Q: What does r2SCAN give for monoclinic indium monoselenide?
A: The band edge's slope at 300 K (valence edge at a fixed lattice) is 0.18 meV/K, the band edge's zero point shift (valence edge at a fixed lattice) is 22 meV and the band edge's shift at 300 K (valence edge at a fixed lattice) is 63 meV.

Q: What does r2SCAN give for Mg3BN3 in P4/mmm (remark: By 300 K the gap moves by over half of itself, which is too much for a theory of second order)?
A: The band edge's slope at 300 K (conduction edge at a fixed lattice) is -0.25 meV/K, the band edge's zero point shift (conduction edge at a fixed lattice) is -192 meV and the band edge's shift at 300 K (conduction edge at a fixed lattice) is -221 meV.

Q: What does r2SCAN give for InGaO₃ in #148?
A: The band edge's slope at 300 K (valence edge at a fixed lattice) is 0.33 meV/K, the band edge's zero point shift (valence edge at a fixed lattice) is 262 meV and the band edge's shift at 300 K (valence edge at a fixed lattice) is 314 meV.

Task: estimate the r2SCAN result for boron disulfide in #14.
Answer: band edge's slope at 300 K (conduction edge at a fixed lattice) -0.27 meV/K, band edge's zero point shift (conduction edge at a fixed lattice) -86 meV and band edge's shift at 300 K (conduction edge at a fixed lattice) -135 meV